Task: estimate the HSE06-D3(BJ)//r2SCAN+rVV10 with a CCSD(T) cluster correction result for the reaction CH3* + H* → CH4(g) (recombinative desorption) at two top atoms that surface each other across a trough (Si-CH3 and Si-H) on otherwise H-covered Si(110) (1.25 nm² cell) (remark: r2SCAN+rVV10 missed its lab check on barriers).
Answer: activation barrier (from the start of the path) 3.31 eV

Task: estimate the RPBE//r2SCAN+rVV10 result for the reaction O-MoOCl3* + H2S → O-MoOCl2(SH)* + HCl (co-reactant's ligand exchange; following O-H* + MoOCl4 → O-MoOCl3* + HCl; the grafted Mo is bonded to one O of the surface) on α-cristobalite SiO2(101) with 4.9 single silanols per nm² (1.63 nm² cell) (remark: r2SCAN+rVV10 missed its lab check on barriers).
Answer: activation barrier (from the adsorbed state) 0.45 eV, transition-state energy (relative to the separated reactants) 0.33 eV, reverse barrier (from the adsorbed products) 0.25 eV and overall barrier (largest rise from any state to a later one, desorption included) 0.45 eV